Simulation summary

Within RPBE, substitutional Ni neighboring the vacancy in rhodium [#225] (in the lowest form on its migration path) is found to have a local moment of the impurity atom of 0.0 μB and a change in total magnetic moment due to the defect of 0.0 μB.

CH2CN adsorbed on the Ni/Si termination of NiSi(111) was studied in rev-vdW-DF2, where its net Bader charge of the adsorbate equals -2.13 e, its work function shift on adsorption at 1 adsorbate per 1.16 nm² equals -0.20 eV and its highest harmonic wavenumber of the adsorbate equals 3106 cm⁻¹.

the polar Pca2₁ phase of Hf0.5Zr0.5O2 with 3.12 cat.% Sc and 3.12 cat.% Ta (stress-free, one quasi-random Hf15Zr15ScTaO64 cell) was studied in DFT-LDA, where its average clamped static dielectric constant equals 22.9, its static relative permittivity ε_r along the long axis a at constant strain equals 20.3, its ε_b at fixed strain (static) equals 25.3 and its ε_33^S (static, polar axis c) equals 23.2.

the gas-phase dissociation ZnH(NEt2)⁺ → Zn(NEt2) + H⁺ was studied in ωB97M-V//ωB97X-D3(BJ) (remark: not checked against measurements), where its reaction energy for dissociation at 0 K equals 9.65 eV.

The reaction SiH3Me → SiH2Me* + H* (SiH3Me = methylsilane) on adsorbate-free Si(100) with p(2×2) dimer buckling (1.18 nm² cell) was studied in optB88-vdW//r2SCAN+rVV10 (remark: r2SCAN+rVV10 missed its lab check on barriers; a lower path may exist), where its activation barrier from the adsorbed state equals 0.40 eV and its ΔE‡ relative to the separated reactants equals -0.21 eV.

Within harmonic transition-state theory on RPBE//rev-vdW-DF2, the splitting of surface-bound NH2 into surface-bound NH and one hydrogen adatom on the molybdenum/silicon-terminated (110) face of tetragonal MoSi2 (remark: a much lower path may exist) is found to have a lg(k_fwd/s⁻¹) at 200 °C of 1.7, a lg(k_fwd/s⁻¹) at 300 °C of 3.7, a lg(k_fwd/s⁻¹) at 400 °C of 5.2 and a log10 of the reverse reaction rate per site in s⁻¹ at unit coverages and 300 °C of 0.3.

the 8-formula-unit anatase TiO2 cell containing 1 Al_Ti and 1 Cl_O (lowest arrangement found, stress-free, space group P1, the ideal anatase cell's axes a ≤ b, single domain at 0 K and fixed strain) was studied in DFT-LDA (remark: the same calculation in r2SCAN+rVV10 missed its lab check; the cell is polar, so this may be a frozen ferroelectric's response), where its mean static dielectric constant ε_0 equals 42.7, its static κ along the a axis equals 37.9, its static dielectric tensor component ε_bb equals 62.6 and its static dielectric constant along c equals 27.6.

the transition state of the gas-phase protolysis SiCl(CH3)3 + N2H4 → Si(CH3)3(NHNH2) + HCl (singlet path) was studied in ωB97X-D3(BJ), where its imaginary-mode wavenumber (magnitude) equals 93 cm⁻¹ and its Hirshfeld charge of the first reactant fragment equals -0.29 e.

perovskite SrTiO3:Ba (1 Ba_Sr per 4 f.u.) ((001) film clamped to the lattice of SrRuO3, space group Pm, pseudocubic axes a ≤ b) was studied in r2SCAN+rVV10 (remark: not checked against measurements; for one orientation of the dopants; omits the quantum motion that keeps real SrTiO3 non-polar; includes local shifts around the defects), where its avg. Ti polar shift ∥ a equals 0.022 Å, its average polar displacement of Ti along b equals 0.022 Å and its mean Ti polar displacement along the c axis equals 0.086 Å.

Within RPBE//r2SCAN+rVV10, the reaction N-Hf(NMe2)3* + N2H4 → N-Hf(NMe2)2(NHNH2)* + HNMe2 (co-reactant's ligand exchange; following N-H* + Hf(NMe2)4 → N-Hf(NMe2)3* + HNMe2; the grafted Hf is bonded to one NH and one NH2 of the surface) on (0001) surface of β-Si3N4 covered by 6.0 NH2 and 6.0 NH per nm² (1.50 nm² cell) (remark: not checked against measurements) is found to have an E_ads of the unreacted molecule (negative = bound) of -0.26 eV, a reaction energy from separated reactants to separated products of -0.20 eV, a reaction energy ΔE, separated reactants → separated products, at the most favorable site found of -0.40 eV, a reaction energy ΔE, separated reactants → adsorbed products (before desorption) of 0.09 eV and an E_des of the gaseous product of -0.29 eV.

Within hybrid DFT (HSE06), Ca on Al's site in alpha-Al2O3 [R-3c] (net spin 1 μB at charge 0 and 0 μB at charge -1) (remark: such values missed their lab check) is found to have an effective vibrational quantum ħΩ at charge 0 along the generalized coordinate Q between charge states 0 and -1 of 53 meV, a lattice relaxation energy in charge state -1, starting from the relaxed structure of charge state 0 of 1.69 eV, a Huang–Rhys factor S for relaxation in charge state -1 from the geometry of charge state 0 of 24, an effective vibrational quantum ħΩ at charge -1 along the generalized coordinate Q between charge states 0 and -1 of 63 meV and a free-to-bound emission linewidth at 0 K (electron capture in charge state 0) of 0.86 eV.

Within DFT (r2SCAN), Cu at the Rh/SiO2 coincidence phase boundary, (111) plane of Rh against the O-terminated (0001) plane of α-quartz SiO2 (one solute atom per 0.81 nm², matched at 13:4 surface cells, rotated by 13.9°, SiO2 strained by -1.5% and -1.5%) (remark: not checked against measurements; an idealized interface, with no sites tried inside the SiO2) is found to have a solute binding energy at the most stable site relative to a substitutional site in bulk Rh, negative if bound of -0.55 eV.